Simulation summary

Q: What does GGA-PBEsol give for ordered Li2MgSnSe0.5S3.5 [P1, triclinic]?
A: The volume is 22.6 Å³/atom.

Q: What does r2SCAN+SOC give for a Ca-on-Sn substitution in L12 Pt3Sn (1 out of 8)?
A: The substitution energy is -1.15 eV.

Task: estimate the HSE06 hybrid DFT result for the Hg3Se4Sn (100) surface [I-42m, tetragonal] (15.7 Å slab).
Answer: calculated smallest direct gap 0.715 eV

Q: What does HSE12s give for the FLaO3Se (010) surface [P21/m, monoclinic] (14.7 Å slab) (remark: doubtful: it includes the strain energy of another functional's geometry)?
A: The surface energy is 0.38 J/m2.